Simulation summary

At the r²SCAN level, the N-vacancy pair (N_O–V_Zn) in wurtzite ZnO (total spin moment of 1 μB in the +2 charge state and 2 μB in the +1 charge state) (remark: one charge is never the lowest (negative U); the same atoms are lower as another defect; it has rearranged away from the named sites; one vibration describes it poorly; from an extrapolated curve; such values missed their lab check) shows a S (q = +2, from the q = +1 geometry) of 25 and a S (q = +1, from the q = +2 geometry) of 100.
At the HISS level, Si at the Hf position (Si_Hf) in ZrHfO4 (Pc) (total spin moment of 0 μB in the 0 charge state and 1 μB in the -1 charge state, with a metastable structure in the 0 charge state) (remark: one vibration describes it poorly; from an extrapolated curve; such values missed their lab check) shows a S (q = -1, from the q = 0 geometry) of 63.
At the HISS level, Ni at an interstitial site (Ni_i) in alpha-Al2O3 (R-3c) (total spin moment of 1 μB in the -1 charge state and 0 μB in the -2 charge state) (remark: one charge is never the lowest (negative U); one vibration describes it poorly; such values missed their lab check) shows a S (q = -1, from the q = -2 geometry) of 46, a ħω_eff, charge state q = -1, along the -1/-2 configuration coordinate of 35 meV, a S (q = -2, from the q = -1 geometry) of 38, a ħω_eff, charge state q = -2, along the -1/-2 configuration coordinate of 59 meV and an emission bandwidth at 0 K for hole capture by a center of charge -2 of 0.62 eV.
At the HISS level, C on Si's site next to interstitial Na in diamond cubic Si (Fd-3m) (net spin 0 μB at charge +1 and 1 μB at charge 0) (remark: one charge is never the lowest (negative U); the pair isn't bound at some charges; one vibration describes it poorly; such values missed their lab check) shows a S (q = +1, from the q = 0 geometry) of 28, a ħω_eff, charge state q = +1, along the +1/0 configuration coordinate of 41 meV and a ħω_eff, charge state q = 0, along the +1/0 configuration coordinate of 18 meV.
At the r²SCAN level, Zn on Y's site in cubic Y2O3 (Ia-3) (on the Y site with 6 O neighbours at a mean 2.28 Å, net spin 0 μB at charge -1 and 1 μB at charge -2) (remark: it has rearranged away from the named sites; one charge is never the lowest (negative U); one vibration describes it poorly; one charge would lose its carrier to a band; from an extrapolated curve; such values missed their lab check) shows a S (q = -2, from the q = -1 geometry) of 85.
According to DD-r2SCAN, a vacancy on the O sublattice (V_O) in tetragonal ZrSiO4 (I4_1/amd) (total spin moment of 0 μB in the +2 charge state and 1 μB in the +1 charge state) (remark: one charge is never the lowest (negative U); one vibration describes it poorly; such values missed their lab check) has a S (q = +2, from the q = +1 geometry) of 36, a ħω_eff, charge state q = +2, along the +2/+1 configuration coordinate of 75 meV, a S (q = +1, from the q = +2 geometry) of 35, a ħω_eff, charge state q = +1, along the +2/+1 configuration coordinate of 46 meV and an emission bandwidth at 0 K for hole capture by a center of charge +1 of 0.58 eV.
At the r²SCAN level, interstitial Ta in wurtzite GaN (P63mc) (net spin 1 μB at charge +2 and 0 μB at charge +1, in a metastable form at charge +1) (remark: the same atoms are lower as another defect; one charge would lose its carrier to a band; one vibration describes it poorly; from an extrapolated curve; such values missed their lab check) shows a S (q = +1, from the q = +2 geometry) of 29.
According to HISS, S on O's site next to interstitial H in β-Ga2O3 (C2/m) (on the O site with 3 Ga neighbours at a mean 1.91 Å, net spin 0 μB at charge +3 and 1 μB at charge +2) (remark: a lower electronic state was found; one charge is never the lowest (negative U); the pair isn't bound at some charges; one vibration describes it poorly; from an extrapolated curve; such values missed their lab check) has a S (q = +2, from the q = +3 geometry) of 73.
At the r²SCAN level, the Si-vacancy pair (Si_Ga–V_In) in monoclinic ZnGaInO4 (P2/m) (with an ordered cation distribution, In sublattice site surrounded by 6 O at 2.19 Å on average, net spin moment 2 μB when the charge is +2 and 1 μB when it is +1) (remark: the same atoms are lower as another defect; one vibration describes it poorly; from an extrapolated curve; such values missed their lab check) shows a S (q = +2, from the q = +1 geometry) of 21.
According to HSE06, the P-H pair (P_Si–H_i) in low quartz (SiO2) (total spin moment of 1 μB in the -1 charge state and 0 μB in the -2 charge state, with a metastable structure in the -2 charge state) (remark: one charge is never the lowest (negative U); a lower electronic state was found; the pair isn't bound at some charges; one vibration describes it poorly; such values missed their lab check) has a S (q = -1, from the q = -2 geometry) of 61, a ħω_eff, charge state q = -1, along the -1/-2 configuration coordinate of 37 meV, a S (q = -2, from the q = -1 geometry) of 85, a ħω_eff, charge state q = -2, along the -1/-2 configuration coordinate of 22 meV and an emission bandwidth at 0 K for hole capture by a center of charge -2 of 0.61 eV.
According to DD-r2SCAN, the vacancy-H pair (V_Hf–H_i) in monoclinic HfO2 (total spin moment of 0 μB in the +1 charge state and 1 μB in the 0 charge state, with a metastable structure in the 0 charge state) (remark: a lower electronic state was found; one vibration describes it poorly; such values missed their lab check) has a S (q = +1, from the q = 0 geometry) of 37, a ħω_eff, charge state q = +1, along the +1/0 configuration coordinate of 63 meV, a S (q = 0, from the q = +1 geometry) of 140 and a ħω_eff, charge state q = 0, along the +1/0 configuration coordinate of 29 meV.
According to r²SCAN, vanadium (V, which isn't a vacancy) on Si's site next to interstitial H in 4H-SiC (P63mc) (on the hexagonal site of Si, net spin 2 μB at charge 0 and 1 μB at charge -1, in a metastable form at charge 0) (remark: a lower electronic state was found; one vibration describes it poorly; from an extrapolated curve; such values missed their lab check) has a S (q = -1, from the q = 0 geometry) of 16.
At the HISS level, a vacancy on the P sublattice (V_P) in zinc-blende GaP (total spin moment of 1 μB in the 0 charge state and 0 μB in the -1 charge state) (remark: one charge is never the lowest (negative U); one vibration describes it poorly; such values missed their lab check) shows a S (q = 0, from the q = -1 geometry) of 61, a ħω_eff, charge state q = 0, along the 0/-1 configuration coordinate of 11 meV, a S (q = -1, from the q = 0 geometry) of 52, a ħω_eff, charge state q = -1, along the 0/-1 configuration coordinate of 16 meV, a luminescence band width at 0 K for capture of an electron by the defect with charge 0 of 0.15 eV and an emission bandwidth at 0 K for hole capture by a center of charge -1 of 0.16 eV.
According to r²SCAN, the Sn-H pair (Sn_C–H_i) in cubic diamond (C) (total spin moment of 0 μB in the +1 charge state and 1 μB in the 0 charge state) (remark: the pair isn't bound at some charges; one vibration describes it poorly; such values missed their lab check) has a S (q = +1, from the q = 0 geometry) of 12, a ħω_eff, charge state q = +1, along the +1/0 configuration coordinate of 131 meV, a S (q = 0, from the q = +1 geometry) of 6.7, a ħω_eff, charge state q = 0, along the +1/0 configuration coordinate of 108 meV and an emission bandwidth at 0 K for hole capture by a center of charge 0 of 0.22 eV.
At the r²SCAN level, an O-on-N antisite defect (O_N) in orthorhombic Si2N2O (Cmc2_1) (total spin moment of 0 μB in the +1 charge state and 1 μB in the 0 charge state) (remark: one charge is never the lowest (negative U); one vibration describes it poorly; such values missed their lab check) shows a S (q = +1, from the q = 0 geometry) of 47, a ħω_eff, charge state q = +1, along the +1/0 configuration coordinate of 59 meV, a ħω_eff, charge state q = 0, along the +1/0 configuration coordinate of 45 meV and an emission bandwidth at 0 K for hole capture by a center of charge 0 of 0.60 eV.
According to DD-r2SCAN, C on N's site next to a vacancy of N in β-Si3N4 (P63/m) (on the N site with 3 Si neighbours at a mean 1.73 Å and the N site with 3 Si neighbours at a mean 1.74 Å, net spin 0 μB at charge 0 and 1 μB at charge -1) (remark: one vibration describes it poorly; such values missed their lab check) has a S (q = 0, from the q = -1 geometry) of 43, a ħω_eff, charge state q = 0, along the 0/-1 configuration coordinate of 25 meV, a S (q = -1, from the q = 0 geometry) of 45, a ħω_eff, charge state q = -1, along the 0/-1 configuration coordinate of 34 meV, a luminescence band width at 0 K for capture of an electron by the defect with charge 0 of 0.56 eV and an emission bandwidth at 0 K for hole capture by a center of charge -1 of 0.47 eV.